Pd5Si2 (C2/c), (111) facet
functional: r2SCAN meta-GGA
remark: on (111), next to Pd
r2SCAN activation energy for dissociation of adsorbed H2S: 0.11 eV
H2S dissociated-state energy with the fragments next to each other (r2SCAN meta-GGA): -1.51 eV
transition-state energy ETS for dissociative adsorption of H2S (r²SCAN): -0.76 eV

Ni2Co (P-3m1), (0001) facet
functional: r2SCAN meta-GGA
remark: on (0001), nearest to Ni
r2SCAN activation energy for dissociation of adsorbed H2S: 0.08 eV
transition-state energy ETS for dissociative adsorption of H2S (r²SCAN): -0.41 eV